Compound & Space group & Case & Theory & Remark & Result \\
\hline
gaseous Sn(hmds) & - & name: (bis(trimethylsilyl)amido)tin & binary-encounter-Bethe (BEB) theory on Hartree-Fock orbitals with an ωB97M-V threshold & not checked against measurements & total electron-impact ionization cross section at 8 eV 0.727 Å²; total electron-impact ionization cross section at 10 eV 1.40 Å²; total electron-impact ionization cross section at 12 eV 2.50 Å²; total electron-impact ionization cross section at 15 eV 5.25 Å²; total electron-impact ionization cross section at 20 eV 12.3 Å²; total electron-impact ionization cross section at 30 eV 21.7 Å² \\
Ru(0001) surface with a 1/4 ML p(2×2) oxygen adlayer in hcp hollow sites & - & F atom (bonded to C; one of 3 alike) of intact adsorbed CF3COOH, coverage = 0.99/nm2 & PBEsol ΔSCF on r2SCAN+rVV10 geometries & not checked against measurements; a charge-transfer final state, so the main line may lie higher & core-level F 1s binding-energy shift (relative to F bonded to C in gaseous CF3COOH, after adding the adsorbate-free surface's work function) -1.31 eV \\
InGaZnO$_4$ & P2/m & Ir-on-Ga substitution, Ga and Zn ordered in rows, charge +3, spin 1/2, about Cs symmetry, nucleus: In with 6 O at 2.12 to 2.31 Å, 3.71 Å from the atom with the most spin, mean of 2 alike & HSE & the isotropic part lacks core polarization & isotropic ¹¹⁵In hyperfine coupling a -41.9 MHz; axial ¹¹⁵In hyperfine coupling b (A∥ = a + 2b) 2.34 MHz \\
gas-phase ion-pair formation e⁻ + GeEtCl2 → GeCl2⁻ + C2H5⁺ + e⁻ & - & - & r2SCAN-D4//ωB97X-D3(BJ) & not checked against measurements & thermochemical threshold energy at 0 K 7.89 eV \\
monoclinic HfO2 & P21/c & interstitial N, charge +2, spin 1/2, about C1 symmetry, nucleus: Hf with 7 O at 2.06 to 2.27 Å and 1 N at 2.40 Å, 2.4 Å from the atom with the most spin & HSE & the isotropic part lacks core polarization & principal ¹⁷⁷Hf hyperfine value (smallest in size) -7.38 MHz; principal ¹⁷⁷Hf hyperfine value (middle in size) -7.63 MHz; principal ¹⁷⁷Hf hyperfine value (largest in size) -9.52 MHz \\
interstitial hydrogen in amorphous indium gallium zinc oxide (In:Ga:Zn = 3:1:1) & - & average over sites & HSE06 + transition-state theory with r2SCAN prefactors & a learned potential made the glass; not checked against measurements & log10 of the lowest-barrier hop's rate per second (charge +1, the proton moves to another O, at 100 °C) 5.7; log10 of the lowest-barrier hop's rate per second (charge +1, the proton moves to another O, at 250 °C) 7.8; log10 of the lowest-barrier hop's rate per second (charge +1, the proton moves to another O, at 400 °C) 8.9 \\
reaction MoH2Cp2(g) + 5 N2H4(g) → Mo(s) + 10 HCN(g) + 11 H2(g) & - & - & CCSD(T) with measured sublimation enthalpies & - & reaction enthalpy at 298 K 5.69 eV \\
amorphous In-Ga-O with In:Ga = 1:5 & - & Ga atom (bonded to 4 O; 2.52 Å from the defect) at interstitial H (charge -1; as a hydroxyl; nearest metals Ga at 2.5 Å, Ga at 2.5 Å, Ga at 2.7 Å, Ga at 3.0 Å and Ga at 3.1 Å) & r²SCAN & such values missed their lab check; a learned potential made the glass; metals trap two of the electrons, and in HSE06 such forms are almost never as stable as charge +1; includes a lasting rearrangement of the glass & quadrupole coupling C_Q of ⁷¹Ga -12.9 MHz; field-gradient asymmetry η 0.89 \\
pristine monoclinic ZrO$_2$($\bar{1}$11) & - & C atom (bonded to 3 H and N; C-N 1.46 Å) of intact adsorbed Hf(NMe2)4, coverage = 0.75/nm2 & r2SCAN ΔSCF on r2SCAN+rVV10 geometries & not checked against measurements & core-level C 1s binding-energy shift (relative to C bonded to 3 H and N in gaseous Hf(NMe2)4) -0.18 eV; initial-state part of the C 1s shift (relative to C bonded to 3 H and N in gaseous Hf(NMe2)4) 1.25 eV; final-state (screening) part of the C 1s shift (relative to C bonded to 3 H and N in gaseous Hf(NMe2)4) -1.43 eV \\
the reaction CH3N(C)CH* → CH3NCH* + C* on Rh(111) & - & - & harmonic transition-state theory on RPBE//rev-vdW-DF2 & - & log10 of the forward rate constant in s⁻¹ (200 °C) 3.1; log10 of the forward rate constant in s⁻¹ (300 °C) 4.8; log10 of the forward rate constant in s⁻¹ (400 °C) 6.0; log10 of the backward rate constant in s⁻¹ (300 °C, per site at unit coverages) 2.4 \\
Ca$_2$AgSi$_3$ & Fmmm & r2SCAN-optimized geometry with lattice parameters a < b < c & LAK & - & product ρλ of resistivity and mean free path (constant mean free path, along a) 49.3 ×10⁻¹⁶ Ω m²; product ρλ of resistivity and mean free path (constant mean free path, along b) 114 ×10⁻¹⁶ Ω m²; product ρλ of resistivity and mean free path (constant mean free path, along c) 75.8 ×10⁻¹⁶ Ω m²; product ρλ of resistivity and mean free path (constant mean free path, from the conductivity's mean over directions) 71.0 ×10⁻¹⁶ Ω m² \\
pseudomorphic Au film on Mo(100) & - & - & GGA-PBEsol & the same calculation in r2SCAN+rVV10 missed its lab check on wetting & energy per atom to add monolayer 1 from the unstrained bulk metal (negative if it wets) -0.78 eV; energy per atom to add monolayer 2 from the unstrained bulk metal -0.02 eV; energy per atom to add monolayer 3 from the unstrained bulk metal 0.04 eV; change in surface energy from the first monolayer, against the bulk metal -1.28 J/m²; binding energy per atom of the first monolayer against free atoms (positive if bound) 4.52 eV; energy per atom to bury the first monolayer under the substrate's top layer 2.20 eV \\